## 2H-WSe2 (P63/mmc), interstitial Fe
DD-RSH-CAM results
minimum Fe–Se interatomic distance in charge state +2: 2.35 Å
minimum Fe–Se interatomic distance in charge state +1: 2.30 Å
minimum Fe–Se interatomic distance in charge state 0: 2.31 Å

## α-germanium selenide, iron-for-germanium substitution
r²SCAN+rVV10 results
remark: this charge state isn't settled
minimum Fe–Se interatomic distance in charge state 0: 2.46 Å
iron displacement from the lattice site in the 0 charge state: 0.68 Å
minimum Fe–Se interatomic distance in charge state -3: 2.47 Å
iron displacement from the lattice site in the -3 charge state: 0.21 Å

## cristobalite-like germanium diselenide (I-42d), iron-for-germanium substitution
r²SCAN+rVV10 results
minimum Fe–Se interatomic distance in charge state +1: 2.31 Å
iron displacement from the lattice site in the +1 charge state: 0.13 Å
minimum Fe–Se interatomic distance in charge state 0: 2.34 Å
iron displacement from the lattice site in the 0 charge state: 0.02 Å
minimum Fe–Se interatomic distance in charge state -1: 2.38 Å
iron displacement from the lattice site in the -1 charge state: 0.01 Å

## free-standing 2H-MoSe2 monolayer with Fe at the Mo site
DFT-HSE06 results
remark: such sites, shapes and spins missed their lab check
dNN(Fe–Se), q = +2: 2.45 Å
net Bader charge of Fe in the +2 charge state: 0.75 e
dNN(Fe–Se), q = +1: 2.46 Å
net Bader charge of Fe in the +1 charge state: 0.90 e
dNN(Fe–Se), q = -1: 2.55 Å
net Bader charge of Fe in the -1 charge state: 1.05 e